| Crystal | Symmetry | Functional | Remark | Result |
|---|---|---|---|---|
| VCu<sub>2</sub> | Immm | PET-OMat-S (machine-learned potential) | - | volume 12 Å³/atom |
| La<sub>3</sub>Y<sub>3</sub>MgIn<sub>2</sub>Al<sub>3</sub> | Imm2 | vdW-DF3-opt1 | doubtful: it includes the strain energy of another functional's geometry | energy of mixing from LaYInAl and LaYMgAl in the F-43m structure -2.610 meV/atom |